Calculated properties

With r²SCAN+rVV10 on rescaled r²SCAN geometries, we obtain for C_i in niobium disilicide in P6222 (lowest-energy site, C coordinated by 4 Si, relative to C in diamond) (remark: not checked against measurements) a heat of solution without zero-point correction of 2.78 eV.
Calculations on an ordered monolayer of the thiol C11H25NS (R-SH → RS* + ½ H2, R = 11-aminoundecyl) on bare Cu(100) (3.94 molecules per nm², 1 per cell) with rev-vdW-DF2 (remark: not checked against measurements) yield a WF of the uncoated surface of 4.84 eV.
With LAK on r²SCAN geometries, we obtain for an O atom (bonded to 1 In, 1 Ga and 1 Zn; 1.84 Å from the defect) at interstitial H (charge -1; as a hydroxyl; nearest metals Zn at 2.3 Å, Zn at 2.4 Å, Ga at 2.6 Å, In at 2.6 Å and In at 3.0 Å) in amorphous multicomponent oxide with In, Ga and Zn cations in a mole ratio of 1:3:2 (remark: such values missed their lab check; a learned potential made the glass; metals trap two of the electrons, and in HSE06 such forms are almost never as stable as charge +1) an electric quadrupole coupling constant C_Q of the O-17 nucleus of 4.71 MHz.
With r²SCAN on HSE06 geometries, we obtain for the Ti_Zr-C_O complex in monoclinic zirconium dioxide in P21/c (charge +1, spin 1/2, on the O site with 3 Zr at a mean 2.09 Å, about C1 symmetry, nucleus: Zr with 7 O at 2.03 to 2.38 Å, 3.16 Å from the atom with the most spin) (remark: hardly checked against measurements for such a metal; this charge is never the stable one; the isotropic part lacks core polarization; in a test radical the isotropic part was over 25% off the all-electron value) an anisotropic component (A∥ − A_iso)/2 of the ⁹¹Zr hyperfine tensor of -2.33 MHz.
Calculations on the band of the O-H stretch of OH bonded to Ga and Mo (one mode per cell) at the reacting site before the step O-MoO2Cl* + H2O → O-MoO2(OH)* + HCl (earlier: MoO2Cl2 binds at O-H and loses Cl as HCl) on amorphous InGaZnO4 with a surface OH density of 6.9 nm⁻² (cell covering 1.2 square nanometres) with rev-vdW-DF2 (remark: such values missed their lab check in r2SCAN+rVV10; one small patch, and a learned potential made the glass) yield an ω_harm of 3673 cm⁻¹.
With r2SCAN, we obtain for the recoil ejection of O from the surface of initially bare Ru(10-10), then modified (added O: 1.1 per nm²) (kick along the outward normal to the O atom, which has 3 O-Ru bonds to the surface and is outermost, 0.92 nm² cell at 0 K) a mean d_O-Ru to the surface prior to the kick of 2.02 Å, a pre-recoil Bader charge QB of the O that receives the kick of -0.84 e and an average QTAIM charge of the Ru atoms directly bonded to it before the impulse of 0.22 e.
Calculations on PtSSe(S-Pt-Se)/ZrS2 in AbC BcA stacking, PtSSe on top and its atoms listed from the bottom (stacking notation starts at the bottom, capitals mark anions, common in-plane lattice imposed on the layers) with optB86b-vdW (remark: not checked against measurements; sensitive to the choice of valence shells) yield an energy difference ΔE from the AbC AbC configuration of 34.37 meV per unit cell and an interlayer spacing d (between the facing atomic planes) of 2.988 Å.
With HSE06 on r²SCAN geometries, we obtain for an O atom (bonded to 2 Ga and 2 Zn; to 2 Ga and 1 Zn without the defect; 2.41 Å from the defect) at an O vacancy with one H 2.5 Å away (charge -1; as H on metal; the missing O was bonded to 1 Ga and 3 Zn; the metals nearest to the vacant site are Ga at 1.6 Å, Zn at 1.6 Å, Zn at 1.7 Å, Zn at 2.5 Å and Ga at 3.2 Å) in amorphous gallium-zinc oxide (1:5 Ga:Zn) (remark: such values missed their lab check; a learned potential made the glass; metals trap two of the electrons, and in HSE06 such forms are almost never as stable as charge +1) an electric quadrupole coupling constant C_Q of the O-17 nucleus of -3.57 MHz.